{"compound": "BeInAl2AsSe3S", "space_group": "P1", "method": "r2SCAN", "energy of formation [eV/atom]": -0.9}
{"compound": "ordered SrGe0.25Si0.75O4H2", "space_group": "P2", "method": "r2SCAN", "energy of formation [eV/atom]": -2.3}
{"compound": "Hf4Zr8C8S5", "space_group": "P-6m2", "method": "r2SCAN", "energy of formation [eV/atom]": -1.3}
{"compound": "Zr4N", "space_group": "Cmce", "method": "r2SCAN", "energy of formation [eV/atom]": -0.8}